Computed values

ωB97M-V/SMD//B3LYP-D4 with no outer waters run on aqueous [MnO4]⁻, tetrahedral, singlet finished: Wiberg bond order from Mn to oxo = 1.39